Calculations on Ag on In's site in bixbyite In2O3 in Ia-3 (charge +1, spin 1/2, on the In site with 6 O at a mean 2.18 Å, about Ci symmetry, nucleus: In with 6 O at 2.13 to 2.28 Å, 3.37 Å from the atom with the most spin, mean of 2 alike) with HSE06 (remark: the isotropic part lacks core polarization) yield a principal ¹¹⁵In hyperfine value (smallest in size) of -58.5 MHz, a principal ¹¹⁵In hyperfine value (middle in size) of -59.1 MHz and a principal ¹¹⁵In hyperfine value (largest in size) of -61.1 MHz. With HSE06, we obtain for a manganese-for-indium substitution (MnIn) in zinc-blende indium monophosphide in F$\bar{4}$3m (charge -1, spin 5/2, about Td symmetry, nucleus: In with 4 P at 2.55 to 2.56 Å, 7.22 Å from the atom with the most spin, mean of 12 alike) (remark: the isotropic part lacks core polarization) a principal ¹¹⁵In hyperfine value (smallest in size) of 0.91 MHz, a principal ¹¹⁵In hyperfine value (middle in size) of 0.93 MHz and a principal ¹¹⁵In hyperfine value (largest in size) of 1.06 MHz.